Computed values

rMS-RPBEl run on Hf2TlC [P63/mmc] (remark: doubtful) finished: density of states within about 0.4 eV of the Fermi level = 0.255 states/eV per atom